perovskite (CaTiO3)_8 cell with 1 O missing and Ca occupying 1 of the Ti positions, lowest-energy config. found, stress = 0, SG P1, pseudocubic a ≤ b ≤ c | r2SCAN+rVV10 (remark: not checked against measurements; includes local shifts around the defects) | mean polar off-centring of titanium along the a axis: 0.008 Å | mean polar off-centring of titanium along the b axis: 0.067 Å | mean Ti polar displacement ⟨u_c⟩: 0.028 Å
Mg-alloyed BaTiO3 perovskite with 1 Mg on the Ba sublattice per 8 formula units, equilibrium P4mm lattice, pseudocubic axes a, b, c from shortest to longest | r2SCAN+rVV10 (remark: not checked against measurements; includes local shifts around the defects) | mean polar off-centring of titanium along the a axis: 0.000 Å | mean polar off-centring of titanium along the b axis: 0.000 Å | mean Ti polar displacement ⟨u_c⟩: 0.234 Å
rutile-type TiO2 with 1 Ba and 2 Ta substituted on the Ti sublattice per 8-formula-unit cell, space group Cm, lowest-energy configuration sampled, fully relaxed at zero pressure, a ≤ b in the parent rutile frame | DFT-LDA (remark: not checked against measurements; the rutile cell is probably only metastable; the rutile cell is partly reconstructed; undoped rutile TiO2 comes out much too soft; includes local shifts around the defects) | mean polar off-centring of titanium along the a axis: 0.123 Å | mean polar off-centring of titanium along the b axis: 0.123 Å | mean Ti polar displacement ⟨u_c⟩: 0.080 Å | ionic polarization calculated from formal charges: 27.9 μC/cm²
Ca-deficient perovskite CaTiO3 with 1 Ca-site vacancy and 2 Ca-site La per 8 f.u., lowest arrangement found, stress-free, space group Pmm2, pseudocubic axes a ≤ b ≤ c | r2SCAN+rVV10 (remark: not checked against measurements; the perovskite cell's tilts and polarity may come from its cation order; includes local shifts around the defects) | mean polar off-centring of titanium along the a axis: 0.000 Å | mean polar off-centring of titanium along the b axis: 0.000 Å | mean Ti polar displacement ⟨u_c⟩: 0.136 Å
perovskite SrTiO3 with 1 Zn for Ti and 2 Ta for Ti in 8 formula units, lowest arrangement found, stress-free, space group P1, pseudocubic axes a ≤ b ≤ c | DFT-LDA (remark: not checked against measurements; its symmetry isn't settled; omits the quantum motion that keeps real SrTiO3 non-polar; includes local shifts around the defects) | mean polar off-centring of titanium along the a axis: 0.002 Å | mean polar off-centring of titanium along the b axis: 0.003 Å | mean Ti polar displacement ⟨u_c⟩: 0.067 Å
Al-doped rutile TiO2 with 2 Al replacing Ti and 1 O vacancy per 16 formula units, one special quasirandom structure, stress-free, monoclinic Cm, axes of the ideal rutile cell ordered a ≤ b | DFT (PBEsol) (remark: not checked against measurements; undoped rutile TiO2 comes out much too soft; includes local shifts around the defects) | mean polar off-centring of titanium along the a axis: 0.008 Å | mean polar off-centring of titanium along the b axis: 0.008 Å | mean Ti polar displacement ⟨u_c⟩: 0.020 Å
perovskite SrTiO3 with 2 Na for Sr and 1 O vacancy in 4 formula units, lowest arrangement found, stress-free, space group Cm, pseudocubic axes a ≤ b ≤ c | DFT (PBEsol) (remark: not checked against measurements; omits the quantum motion that keeps real SrTiO3 non-polar; includes local shifts around the defects) | mean polar off-centring of titanium along the a axis: 0.000 Å | mean polar off-centring of titanium along the b axis: 0.172 Å | mean Ti polar displacement ⟨u_c⟩: 0.119 Å | ionic polarization calculated from formal charges: 27.4 μC/cm²
anatase TiO2 supercell of 8 formula units with 1 Ti replaced by La and 1 Li added interstitially, minimum-energy configuration among those examined, symmetry P1, at zero applied stress, ideal anatase axes ordered a ≤ b | r2SCAN+rVV10 (remark: not checked against measurements; includes local shifts around the defects) | mean polar off-centring of titanium along the a axis: 0.032 Å | mean polar off-centring of titanium along the b axis: 0.028 Å | mean Ti polar displacement ⟨u_c⟩: 0.066 Å
rutile TiO2 with 1 Ba for Ti and 1 O vacancy in 8 formula units, lowest arrangement found, stress-free, space group Cm, the ideal rutile cell's axes a ≤ b | DFT (PBEsol) (remark: not checked against measurements; the rutile cell is partly reconstructed; undoped rutile TiO2 comes out much too soft; includes local shifts around the defects) | mean polar off-centring of titanium along the a axis: 0.010 Å | mean polar off-centring of titanium along the b axis: 0.010 Å | mean Ti polar displacement ⟨u_c⟩: 0.014 Å | ionic polarization calculated from formal charges: 6.1 μC/cm²
rutile-phase TiO2 containing 2 Sc in place of Ti and 2 F in place of O per 8 formula units, lowest-energy configuration found, relaxed to zero stress, space group P1, parent rutile axes with a ≤ b | DFT-LDA (remark: not checked against measurements; undoped rutile TiO2 comes out much too soft; includes local shifts around the defects) | mean polar off-centring of titanium along the a axis: 0.029 Å | mean polar off-centring of titanium along the b axis: 0.017 Å | mean Ti polar displacement ⟨u_c⟩: 0.100 Å
Hf-alloyed SrTiO3 perovskite with 1 Hf on the Ti sublattice per 4 formula units, stress-free, space group P1, pseudocubic axes a ≤ b ≤ c | DFT (PBEsol) (remark: not checked against measurements; omits the quantum motion that keeps real SrTiO3 non-polar; includes local shifts around the defects) | mean polar off-centring of titanium along the a axis: 0.042 Å | mean polar off-centring of titanium along the b axis: 0.043 Å | mean Ti polar displacement ⟨u_c⟩: 0.088 Å
periodic (100) heterostructure of rutile-structured TiO2 and SnO2, 3/3 cation-layer stacking, stress-free, P2 symmetry, ideal rutile axes | DFT-LDA (remark: not checked against measurements; undoped rutile TiO2 comes out much too soft) | mean polar off-centring of titanium along the a axis: 0.000 Å | mean polar off-centring of titanium along the b axis: 0.000 Å | mean Ti polar displacement ⟨u_c⟩: 0.147 Å
SrTiO3 crystallized in a perovskite lattice, (001) film at +0.5% biaxial strain, space group Ima2, pseudocubic axes a ≤ b | r2SCAN+rVV10 (remark: not checked against measurements; its symmetry isn't settled; omits the quantum motion that keeps real SrTiO3 non-polar) | mean polar off-centring of titanium along the a axis: 0.061 Å | mean polar off-centring of titanium along the b axis: 0.061 Å | mean Ti polar displacement ⟨u_c⟩: 0.000 Å
Hf-alloyed SrTiO3 perovskite with 1 Hf on the Ti sublattice per 8 formula units, stress-free, space group R3, pseudocubic axes a ≤ b ≤ c | DFT-LDA (remark: not checked against measurements; omits the quantum motion that keeps real SrTiO3 non-polar; includes local shifts around the defects) | mean polar off-centring of titanium along the a axis: 0.050 Å | mean polar off-centring of titanium along the b axis: 0.050 Å | mean Ti polar displacement ⟨u_c⟩: 0.050 Å
anatase-phase TiO2 in which 1 Y and 1 Ta replace Ti atoms in a cell of 16 formula units, minimum-energy configuration among those examined, symmetry P1, at zero applied stress, ideal anatase axes ordered a ≤ b | DFT-LDA (remark: not checked against measurements; includes local shifts around the defects) | mean polar off-centring of titanium along the a axis: 0.000 Å | mean polar off-centring of titanium along the b axis: 0.014 Å | mean Ti polar displacement ⟨u_c⟩: 0.002 Å
a (001) superlattice of perovskite SrTiO3 and BaZrO3, 1 and 1 cation planes in turn, stress-free, space group Pc, pseudocubic axes a ≤ b | DFT-LDA (remark: not checked against measurements; omits the quantum motion that keeps real SrTiO3 non-polar) | mean polar off-centring of titanium along the a axis: 0.121 Å | mean polar off-centring of titanium along the b axis: 0.121 Å | mean Ti polar displacement ⟨u_c⟩: 0.061 Å
rutile TiO2 supercell (8 formula units) with 1 Ge substituting for Ti, (110) thin film strained to match SnO2 in plane, space group P1, a ≤ b in the ideal rutile setting | DFT-LDA (remark: not checked against measurements; for one orientation of the dopants; undoped rutile TiO2 comes out much too soft; includes local shifts around the defects) | mean polar off-centring of titanium along the a axis: 0.031 Å | mean polar off-centring of titanium along the b axis: 0.043 Å | mean Ti polar displacement ⟨u_c⟩: 0.158 Å
anatase TiO2 supercell of 8 formula units with 2 Ti replaced by Al and 2 H added interstitially, minimum-energy configuration among those examined, symmetry P21, at zero applied stress, ideal anatase axes ordered a ≤ b | DFT (PBEsol) (remark: not checked against measurements; includes local shifts around the defects) | mean polar off-centring of titanium along the a axis: 0.023 Å | mean polar off-centring of titanium along the b axis: 0.023 Å | mean Ti polar displacement ⟨u_c⟩: 0.000 Å | ionic polarization calculated from formal charges: 0.7 μC/cm²
Ba-alloyed SrTiO3 perovskite with 1 Ba on the Sr sublattice per 8 formula units, equilibrium R3m lattice, pseudocubic axes a, b, c from shortest to longest | r2SCAN+rVV10 (remark: not checked against measurements; functionals disagree on how polar it is; omits the quantum motion that keeps real SrTiO3 non-polar; includes local shifts around the defects) | mean polar off-centring of titanium along the a axis: 0.045 Å | mean polar off-centring of titanium along the b axis: 0.045 Å | mean Ti polar displacement ⟨u_c⟩: 0.045 Å
rutile-phase TiO2 containing 1 Pb in place of Ti and 2 F in place of O per 8 formula units, most stable arrangement identified, unstressed, Imm2 (No. 44), ideal rutile frame with a ≤ b | DFT-LDA (remark: not checked against measurements; undoped rutile TiO2 comes out much too soft; includes local shifts around the defects) | mean polar off-centring of titanium along the a axis: 0.015 Å | mean polar off-centring of titanium along the b axis: 0.015 Å | mean Ti polar displacement ⟨u_c⟩: 0.000 Å | ionic polarization calculated from formal charges: 4.4 μC/cm²
anatase-phase TiO2 with 1 Ti replaced by La and 1 O replaced by F in a cell of 16 formula units, zero-stress geometry in Pm, lowest-energy atomic arrangement found, directions of the perfect anatase cell, taking a ≤ b | DFT-LDA (remark: not checked against measurements; includes local shifts around the defects) | mean polar off-centring of titanium along the a axis: 0.011 Å | mean polar off-centring of titanium along the b axis: 0.000 Å | mean Ti polar displacement ⟨u_c⟩: 0.002 Å
anatase TiO2 with 1 La for Ti and 1 interstitial H in 8 formula units, lowest arrangement found, stress-free, space group P1, the ideal anatase cell's axes a ≤ b | DFT-LDA (remark: not checked against measurements; includes local shifts around the defects) | mean polar off-centring of titanium along the a axis: 0.036 Å | mean polar off-centring of titanium along the b axis: 0.032 Å | mean Ti polar displacement ⟨u_c⟩: 0.060 Å
TiO2 (anatase, 8 f.u. cell, 1 C in place of Ti), stress-free, space group P1, the ideal anatase cell's axes a ≤ b | r2SCAN+rVV10 (remark: not checked against measurements; includes local shifts around the defects) | mean polar off-centring of titanium along the a axis: 0.014 Å | mean polar off-centring of titanium along the b axis: 0.014 Å | mean Ti polar displacement ⟨u_c⟩: 0.024 Å
rutile-type TiO2 with 1 Gd and 1 Ta substituted on the Ti sublattice per 8-formula-unit cell, lowest-energy configuration found, relaxed to zero stress, space group P1, parent rutile axes with a ≤ b | DFT-LDA (remark: not checked against measurements; undoped rutile TiO2 comes out much too soft; includes local shifts around the defects) | mean polar off-centring of titanium along the a axis: 0.057 Å | mean polar off-centring of titanium along the b axis: 0.009 Å | mean Ti polar displacement ⟨u_c⟩: 0.005 Å
Ba-alloyed SrTiO3 perovskite with 3 Ba on the Sr sublattice per 4 formula units, lowest arrangement found, (110) film clamped to the lattice of SrRuO3, space group Pmm2, pseudocubic axes a ≤ b | DFT (PBEsol) (remark: not checked against measurements; for one orientation of the dopants; omits the quantum motion that keeps real SrTiO3 non-polar; includes local shifts around the defects) | mean polar off-centring of titanium along the a axis: 0.098 Å | mean polar off-centring of titanium along the b axis: 0.098 Å | mean Ti polar displacement ⟨u_c⟩: 0.000 Å
rutile TiO2 supercell (8 formula units) with 2 Hf substituting for Ti, single quasi-random cell, stress σ = 0, SG P1, a ≤ b (ideal rutile axes) | DFT (PBEsol) (remark: not checked against measurements; undoped rutile TiO2 comes out much too soft; includes local shifts around the defects) | mean polar off-centring of titanium along the a axis: 0.030 Å | mean polar off-centring of titanium along the b axis: 0.085 Å | mean Ti polar displacement ⟨u_c⟩: 0.010 Å
periodic (100) heterostructure of rutile-structured TiO2 and HfO2, 2 and 1 cation planes in turn, stress-free, space group Pnn2, the ideal rutile cell's axes | r2SCAN+rVV10 (remark: not checked against measurements; the rutile cell can't hold a distortion that may lower it; undoped rutile TiO2 comes out much too soft) | mean polar off-centring of titanium along the a axis: 0.000 Å | mean polar off-centring of titanium along the b axis: 0.000 Å | mean Ti polar displacement ⟨u_c⟩: 0.147 Å
Al-doped rutile TiO2 with 2 Al replacing Ti and 1 O vacancy per 8 formula units, lowest-energy config. found, (110) film, ε_biaxial = -1%, SG Cm, ideal rutile axes a ≤ b | DFT-LDA (remark: not checked against measurements; undoped rutile TiO2 comes out much too soft; includes local shifts around the defects) | mean polar off-centring of titanium along the a axis: 0.041 Å | mean polar off-centring of titanium along the b axis: 0.041 Å | mean Ti polar displacement ⟨u_c⟩: 0.037 Å | ionic polarization calculated from formal charges: 13.4 μC/cm²
(111)-stacked superlattice of perovskite-structured SrTiO3 and CaZrO3, 1 and 1 cation planes in turn, stress-free, space group Pc, pseudocubic axes a ≤ b ≤ c | DFT (PBEsol) (remark: not checked against measurements; omits the quantum motion that keeps real SrTiO3 non-polar) | mean polar off-centring of titanium along the a axis: 0.003 Å | mean polar off-centring of titanium along the b axis: 0.010 Å | mean Ti polar displacement ⟨u_c⟩: 0.010 Å
perovskite SrTiO3 with 3 Ca for Sr in 8 formula units, one quasi-random cell, stress-free, space group Pm, pseudocubic axes a ≤ b ≤ c | DFT (PBEsol) (remark: not checked against measurements; the perovskite cell's tilts and polarity may come from its cation order; omits the quantum motion that keeps real SrTiO3 non-polar; includes local shifts around the defects) | mean polar off-centring of titanium along the a axis: 0.000 Å | mean polar off-centring of titanium along the b axis: 0.049 Å | mean Ti polar displacement ⟨u_c⟩: 0.086 Å
(111)-stacked superlattice of perovskite-structured SrTiO3 and CaHfO3, 3 and 1 cation planes in turn, stress-free, space group R3, pseudocubic axes a ≤ b ≤ c | DFT-LDA (remark: not checked against measurements; omits the quantum motion that keeps real SrTiO3 non-polar) | mean polar off-centring of titanium along the a axis: 0.059 Å | mean polar off-centring of titanium along the b axis: 0.059 Å | mean Ti polar displacement ⟨u_c⟩: 0.059 Å
rutile TiO2 with 2 Sc for Ti and 1 O vacancy in 12 formula units, lowest arrangement found, stress-free, space group Pm, the ideal rutile cell's axes a ≤ b | DFT (PBEsol) (remark: not checked against measurements; the rutile cell can't hold a distortion that may lower it; undoped rutile TiO2 comes out much too soft; includes local shifts around the defects) | mean polar off-centring of titanium along the a axis: 0.036 Å | mean polar off-centring of titanium along the b axis: 0.036 Å | mean Ti polar displacement ⟨u_c⟩: 0.017 Å